First-principles data

amorphous InGaZnO4, Ga atom (bonded to 4 O; 3.22 Å from the defect) at an O vacancy holding one H (charge -1; as H on metal; the missing O was bonded to 1 In, 1 Ga and 1 Zn; nearest metals In at 1.9 Å, Ga at 2.1 Å, Zn at 2.1 Å, Ga at 2.8 Å and Ga at 3.2 Å) | LAK on r2SCAN geometries (remark: such values missed their lab check; a learned potential made the glass; it may ionize in a larger cell; metals trap two of the electrons, and in HSE06 such forms are almost never as stable as charge +1) | quadrupole coupling C_Q of ⁷¹Ga -20.1 MHz